Calculated properties

C16N8H48BrCl3 (P1)
functional: HSE06
computed electronic band gap: 6.40 eV

P4SY5(110) surface (I4/m), 12.5 Å film
functional: HSE06
computed electronic band gap: 0.00 eV